At the r²SCAN+rVV10//rev-vdW-DF2 level, the dissociation of adsorbed (CH₃)₃CNH₂ into adsorbed CH₃C(CH₂)(CH₃)NH₂ and H on Ru(0001) (remark: the same calculation in rev-vdW-DF2 missed its lab check) shows an E_a from the adsorbed reactant of 0.56 eV and a transition-state energy relative to the gas-phase reactant of -1.09 eV. According to optB88-vdW//rev-vdW-DF2, the bond-breaking step MoO₂Cl₂* → MoOCl₂* + O* on hydrogen-precovered molybdenum (321), 10.8 H nm⁻² (in-plane cell area 1.11 nm²) (remark: the same calculation in rev-vdW-DF2 missed its lab check on clean surfaces' barriers; a pose with a barely broken bond is lower; an adsorbed state may be short-lived; it may split as it lands; the layer rearranges into a higher form than its reference, and a lower one may exist) has an E_a from the adsorbed reactant of 0.44 eV.